formula; space group; system; theory; result; measured
antiperovskite AlNSc3; -; -; r²SCAN; "ρph(300 K) along the best-conducting direction (r2SCAN) 22.66 μΩ cm; ratio of the largest to the smallest principal resistivity calculated with r2SCAN 1; phonon contribution to the electrical resistivity at 77 K (Ziman formula) 1.74 μΩ cm; r2SCAN phonon-limited TCR at 300 K 0.418 % per K; electron transport lifetime τtr at 300 K (Drude model, r2SCAN) 22.5 fs; r2SCAN plasma frequency 3.10 eV"; -
Ag3I3PbSe; R3m, no. 160; -; HSE06; calculated band gap Eg 1.6 eV; -
CaIn5N2; P-3m1, no. 164; -; r2SCAN+rVV10, from the Fermi surface; average unscreened plasma frequency 4.43 eV; -
Cl6CsSb; C2/c, no. 15; -; r2SCAN+rVV10; "density 3.36 g/cm3; energy above the lowest-energy combination of other phases -85 meV atom⁻¹; cohesive energy Ec 2.83 eV/atom"; -
AsO2Rb; Pbcm, no. 57; -; HSE06; calculated band gap Eg 5.1 eV; -
LiH; P63/mmc; carriers: holes; a thermal average over PBEsol's bands (fitted to HSE06's); m*h,cond (HSE06 bands) 0.475 mₑ; -
GeMoTi; P4/nmm, no. 129; -; r²SCAN; volume 16 Å^3/atom; -
F2O5Ti3; I-4m2, no. 119; -; HSE06; calculated smallest direct gap 3.80 eV; -
AgAuO2; P21/c, no. 14; -; a learned potential, which relaxed it where DFT didn't; "volume after relaxation with a machine-learning potential only 13.98 Å^3/atom; formation energy after relaxation with a machine-learned potential only -0.143 eV/atom; energy above the convex hull after relaxation with a machine-learned potential alone -64 meV atom⁻¹"; -
MgHf; P4/nmm; -; r²SCAN; resistivity ρ at 300 K 16 μΩ cm; -
ZrRuTe; F-43m; -; r2SCAN+rVV10; "m*_DOS,e 0.96 mₑ; lightest principal electron mass 0.51 mₑ; largest principal value of the conduction-band effective mass tensor 0.51 mₑ; energy separation to the next conduction band at the CBM 0.93 eV; density of states effective mass of holes mdh 3.09 mₑ; lowest hole effective mass in any crystal direction 0.75 mₑ"; -
ClNOY2; P3m1, no. 156; -; r2SCAN+D4; volume 18 Å^3/atom; -
SbSCl; Pm; -; r2SCAN+D4; calculated Kane parameter Ep for the transition across the lowest direct bandgap 0.99 eV; -
Bi5La3Li; P63/mcm, no. 193; -; LDA; enthalpy of formation -0.8 eV/atom; -
cubic perovskite CsF3Mg; -; -; r2SCAN+rVV10; enthalpy of formation -3.5 eV/atom; -
RaRh2Si2; I4/mmm; -; r²SCAN; enthalpy of formation -0.9 eV/atom; -
Ga2LaMg2; I4/mmm, no. 139; -; PBEsol; "density 4.86 g/cm3; density of states at the Fermi level 0.36 per eV per atom"; -
CaB5C; P4mm; -; PBEsol; net spin moment 0.0 μB per atom; -
C2LiO2; C2/m, no. 12; -; HSE06, on the structure from r2SCAN; high-frequency dielectric constant (HSE06) 2.73; -
KMg4BiAs2; P4/mmm; -; r²SCAN; net spin moment 0.0 μB per atom; -
B3Ca3La2O12Y; C2, no. 5; -; r²SCAN; "density 4.27 g/cm3; cohesive energy Ec 6.68 eV/atom"; -
Ga2K5Na5O8; Cm, no. 8; -; r²SCAN; net spin moment 0.0 μB per atom; -
KNa4LiBi2; R-3m; -; HSE06; calculated smallest direct gap 0.43 eV; -
HgS2Ta; P-6m2, no. 187; -; r²SCAN; enthalpy of formation -0.9 eV/atom; -
GeLi2O3; P61, no. 169; -; r2SCAN, for one domain at 0 K; magnitude of the longitudinal piezoelectric coefficient d33 along c 16.7 pC/N; -
Au2Nb3; I4/mmm, no. 139; -; phonons alone in r2SCAN, at 300 K; electronic mean free path ℓ at T = 300 K calculated with r²SCAN 5.1 nm; -
CCe2N2Ru; Immm, no. 71; -; phonons alone in r2SCAN, at 300 K; electronic mean free path ℓ at T = 300 K calculated with r²SCAN 6.9 nm; -
Ba2ZnF6; I4/mmm; -; HSE06; "calculated smallest direct gap 8.15 eV; density 5.44 g/cm3; energy above the lowest-energy combination of other phases 27 meV atom⁻¹"; -
Ca7GeNi; P-6m2, no. 187; -; PBEsol; net spin moment 0.0 μB per atom; -
GaLi3Mg3Pb2; P-62m, no. 189; -; r²SCAN; net spin moment 0.0 μB per atom; -
I3P; P31m, no. 157; -; rev-vdW-DF2; enthalpy of formation 0.0 eV/atom; I3P (P63): formation enthalpy = -45.2 kJ/mol (298 K)
TlAcTe2; R-3m; gap: HSE06, wavelength: 589, thickness: 500; PBE with spin-orbit coupling, by independent particles and with the shift to HSE06's gap; ε∞ (IPA+SOC) 8.80; -